monoclinic LiAgCl4 [C2/c], scheme: MBD-FI, parts: layers
functional: HSE06+MBD-FI (on r2SCAN+D4's structures)
remark: unreliable with an alkali metal
HSE06+MBD-FI exfoliation energy: 10.6 meV/Å^2

trigonal TiW2O8 [P-3m1], scheme: MBD-FI, parts: layers
functional: HSE06+MBD-FI
HSE06+MBD-FI exfoliation energy: 32.8 meV/Å^2

PbCN2 [Pnma], scheme: MBD-FI, parts: layers
functional: HSE06+MBD-FI (on r2SCAN+rVV10's structures)
HSE06+MBD-FI exfoliation energy: 16.7 meV/Å^2

rhombohedral Sn3As2Te2S4 [R-3m], scheme: MBD-FI, parts: layers
functional: HSE06+MBD-FI (on r2SCAN+rVV10's structures)
HSE06+MBD-FI exfoliation energy: 14.7 meV/Å^2

1T-zirconium ditelluride, scheme: MBD-FI, parts: layers
functional: HSE06+MBD-FI (on r2SCAN+rVV10's structures)
HSE06+MBD-FI exfoliation energy: 22.71 meV/Å^2

monoclinic MgRh2Te4 [C2/m], scheme: MBD-FI, parts: layers
functional: HSE06+MBD-FI (on r2SCAN's structures, with its gain from restacking)
HSE06+MBD-FI exfoliation energy: 27.5 meV/Å^2

orthorhombic TiTe5 [Cmcm], scheme: MBD-FI, parts: layers
functional: HSE06+MBD-FI (on r2SCAN+rVV10's structures)
HSE06+MBD-FI exfoliation energy: 16.1 meV/Å^2

tetragonal Nb5Se2 [I4/mmm], scheme: MBD-FI, parts: layers
functional: HSE06+MBD-FI
HSE06+MBD-FI exfoliation energy: 40.1 meV/Å^2